Calculated properties

VGaFe₂ (space group P4/mmm, No. 123), using the VGaRu₂ cell parameters by LAK (remark: doubtful) -> magnetic moment per atom 0.86 μB/atom
Fe5Ni (space group P4/mmm), +3% uniaxial strain along [001], other dimensions held by HISS (remark: not the ground state; doubtful: the cells may be in different spin or electronic states, so their differences needn't come from the stated change) -> magnetic moment per atom 2.67 μB/atom
Cu₂Ga₂O₅ (space group R3m, No. 160) by PBEsol+SOC -> magnetic moment per atom 0.21 μB/atom
MnGa₄ (space group Im3̄m, No. 229), -1% (001) biaxial strain by OFR2 -> magnetic moment per atom 0.00 μB/atom
CrMoSi₃C₅ (space group R3m, No. 160) by DFT (PBEsol) -> magnetic moment per atom 0.20 μB/atom
vanadium monoselenide (space group P6₃/mmc, No. 194), +2% [0001] uniaxial strain by MN12-SX (remark: not the ground state) -> magnetic moment per atom 1.50 μB/atom
NaCuAsO₄ (space group I4̄, No. 82) by MGGAC -> magnetic moment per atom 0.14 μB/atom
Ca5VO6 (space group C2/m), +1% uniaxial strain along [010] by r²SCAN+D3(BJ) (remark: not the ground state) -> magnetic moment per atom 0.25 μB/atom
B2 MnPd (space group Pm3̄m, No. 221), (110) in-plane biaxial strain of +2%, no out-of-plane cell relaxation by DFT-LDA (remark: not the ground state) -> magnetic moment per atom 2.15 μB/atom
Ni5Li (space group P4/mmm) by DFT (PBEsol) -> magnetic moment per atom 0.46 μB/atom
MnFe3 (space group Pm-3m) by revTPSS -> magnetic moment per atom 2.72 μB/atom
SbCoF6 (space group R-3) by r2SCAN meta-GGA -> magnetic moment per atom 0.36 μB/atom